Computed values

According to DFT-HSE06, wurtzite GaN with Be on 4.17% of the cation sites and Hf on 4.17% of the cation sites (stress-free, one quasi-random Ga44Be2Hf2N48 cell) (remark: not checked against measurements) has a kt² of 1.9 %.

According to DFT-HSE06, substitutional N on the O site near the interface of Al₂O₃ on GaN(0001) (2.7 Å into the amorphous Al2O3 from interface 1, the Ga face, (0001), of GaN against Al2O3, at a site bonded to 3 Al, Fermi level at the VBM of GaN, against N2 molecules and O2 molecules) (remark: one site in one model; includes a wider rearrangement of the stack; not converged with the cell's size; not checked against measurements) has a formation energy (q = +1) of 4.65 eV.

According to DFT-HSE06, a defect pair of Si replacing Hf and Mg replacing Hf in HZO (HfZrO₄) (#7) (polar orthorhombic phase, Hf and Zr in alternate (001) planes, charge -1, spin 1/2, about C1 symmetry, nucleus: Si with 4 O at 1.60 to 1.69 Å and 1 Zr at 2.94 Å, part of the defect, 3.24 Å from the atom with the most spin) (remark: this charge is never the stable one; the isotropic part lacks core polarization) has an isotropic hyperfine constant a(²⁹Si) of 1.93 MHz and a ²⁹Si anisotropic hyperfine parameter b (with A∥ = a + 2b) of -0.39 MHz.

At the r²SCAN+rVV10 level, a Cl atom (bonded to 3 Ta of the surface; one of 3 alike) of reacted SiCl4 (split into ClSi (on Ta) and 3 × Cl (on Ta)) on clean Ta(110) surface (adsorbate coverage of 0.81 per nm²) (remark: other products may be lower) shows a length of the shortest bond from chlorine to surface tantalum of 2.51 Å, a maximum bond length r_max(Cl–Ta_surf) of 2.63 Å and a vertical distance above the highest heavy atom of the adsorbate-free surface of 1.9 Å.

According to HSE06+D3(BJ)//r²SCAN+rVV10, a single Ir adatom on Si(111) with one CH₃ on each top Si atom (unreacted with the surface) (remark: the same calculation in r2SCAN+rVV10 missed its lab check; may include a change of the surface itself; an atom lies within the surface) has an adsorption energy relative to the isolated gas-phase atom (positive = exothermic) of 5.41 eV.

According to rev-vdW-DF2, a single C adatom on bare cubic TaN(100), distorted (remark: not checked against measurements; a soft, vacancy-free slab, unlike the real crystal; one such structure, met by chance) has an adsorption energy referenced to the free atom, for the incorporated or reconstructed state of -7.311 eV.

According to DFT-HSE06, Cd replacing Si in alpha-quartz silicon dioxide (#154) (charge -1, spin 1/2, about C1 symmetry, nucleus: O with 1 Si at 1.57 Å and 1 Cd at 2.05 Å, 2.97 Å from the atom with the most spin) (remark: the sign means little, as η is near 1) has an e²qQ/h for ¹⁷O of 2.87 MHz and an asymmetry parameter η of 0.96.

According to LAK on r²SCAN geometries, a Zn atom (bonded to 4 O; 3.83 Å from the defect) at an O vacancy with one H 3.8 Å away (charge -1; as H on metal; the missing O was bonded to 1 Ga and 2 Zn; the metals nearest to the vacant site are In at 1.6 Å, In at 1.8 Å, Zn at 1.9 Å, Zn at 3.5 Å and In at 3.6 Å) in amorphous 5:1:3 indium-gallium-zinc oxide (remark: such values missed their lab check; a learned potential made the glass; it may ionize in a larger cell; metals trap two of the electrons, and in HSE06 such forms are almost never as stable as charge +1; the sign means little, as η is near 1) has a ⁶⁷Zn quadrupolar coupling constant C_Q of 17.9 MHz.